First-principles data

Formula & Symmetry & Case & Functional & WF [eV] & expt. \\
\hline
Si₃C (001) & #115 & outermost layer Si, subsurface Si and C & DFT-r2SCAN & 5.81 & - \\
HfZrCuSi₄ (110) & #63 & outermost layer Hf, subsurface Si & DFT-r2SCAN & 3.90 & - \\
SrAu₅ (101̄0) & #191 & outermost layer half a layer of Au, subsurface 2 Au & DFT-r2SCAN & 4.85 & - \\
Heusler ScPt₂Sn (110) & - & outermost layer ScPt₂Sn, subsurface ScPt₂Sn & DFT-r2SCAN & 4.15 & - \\
Heusler Rh₂MnSn (111) & - & outermost layer Rh, subsurface Sn & DFT-r2SCAN & 4.32 & - \\
Ge₇Si₉ (12̄0) & #1 & outermost layer Ge₄Si₄, subsurface Ge₃Si₅ & DFT-r2SCAN & 4.73 & - \\
Mo₁₅S₁₉ (101̄1) & #176 & outermost layer S (out of MoS₃), subsurface S (out of 3 S), Mo, S (out of 3 S), Mo, Mo, half a layer of S and 2 S & DFT-r2SCAN & 5.46 & - \\
TmRh₃C (111) & #221 & outermost layer C, subsurface TmRh₃ & DFT-r2SCAN & 4.55 & - \\
LaIrPtAl₂ (001) & #129 & outermost layer half a layer of La, subsurface Pt & DFT-r2SCAN & 2.31 & - \\
Sc₇AsS₅ (010) & #63 & outermost layer half a layer of Sc, subsurface 2 Sc and As & DFT-r2SCAN & 3.91 & - \\
BaSrNi4Ge2 & P-6m2 & (10-11) surface, ending in half a plane of Ni over Ni and Sr & DFT-r2SCAN & 3.16 & - \\
type-II clathrate CsNa₂Si₁₇ (110) & - & outermost layer 2 Si, subsurface 3 Si & DFT-r2SCAN & 4.30 & - \\
Y₆Zn₂₃ (111) & #225 & outermost layer Zn, subsurface 3 Zn & DFT-r2SCAN & 4.18 & - \\
RhIr₃ (001) & #139 & outermost layer RhIr, subsurface 2 Ir & DFT-r2SCAN & 5.38 & - \\
ZrI3 & P63/mcm & (11-20) surface, ending in I (out of 3 I) over 2 I (out of 3 I) and 2 Zr & r²SCAN+rVV10 & 3.94 & - \\
ErMg₂ (0001) & #194 & outermost layer 3 Mg, subsurface Er & DFT-r2SCAN & 3.85 & - \\
modified-fluorite RuO₂ (100) & - & outermost layer O, subsurface Ru & DFT-r2SCAN & 5.21 & RuO2 (tetragonal, P42/mnm): work function = 5.2 eV \\
Y₆Pt₁₃Ga₄ (110) & #229 & outermost layer Y₂Pt₃Ga₂, subsurface 2 Y & DFT-r2SCAN & 4.17 & - \\
Y₃Pd₂₀P₆ (100) & #225 & outermost layer half a layer of Pd, subsurface YPd₄P₄ & DFT-r2SCAN & 4.21 & - \\
Pr3TiSb5 & P63/mcm & (0001) surface, ending in Pr3Sb3 over TiSb2 & r²SCAN+rVV10 & 3.70 & - \\
Ti₅In₂Sn (001) & #139 & outermost layer 2 In, subsurface 2 Ti & DFT-r2SCAN & 4.46 & - \\
Tb₅S₇ (010) & #12 & outermost layer Tb₅S₇, subsurface Tb₅S₇ & DFT-r2SCAN & 3.46 & - \\
FeCoAl (0001) & #156 & outermost layer half a layer of Co, subsurface Al & DFT-r2SCAN & 4.29 & - \\
CuMnHfSe₄ (110) & #74 & outermost layer Cu, subsurface MnHfSe₄ & DFT-r2SCAN & 5.41 & - \\
YMgPd (112̄0) & #189 & outermost layer Mg, subsurface 2 Y & DFT-r2SCAN & 3.10 & - \\
Au₂NbVS₄ (0001) & #187 & outermost layer S, subsurface V & DFT-r2SCAN & 5.99 & - \\
Sc4RhPt2Zn & R-3m & (01-12) surface, ending in half a plane of RhZn over 2 Sc & DFT-r2SCAN & 3.44 & - \\
Mn₂Au (001) & #139 & outermost layer half a layer of Au, subsurface Mn & DFT-r2SCAN & 4.22 & - \\
Y₃Au₂ (201) & #127 & outermost layer Au, subsurface Y & DFT-r2SCAN & 3.28 & - \\
Fe₂Al₃Si₃ (011) & #14 & outermost layer Si, subsurface Si and Fe₃Al₄Si & DFT-r2SCAN & 4.48 & - \\
Sr2MgZn4Sn3 & P-4m2 & (001) surface, ending in half a plane of Sr over Zn & DFT-r2SCAN & 2.42 & - \\
La₅Si₃O (100) & #140 & outermost layer 2 La, subsurface Si & DFT-r2SCAN & 2.22 & - \\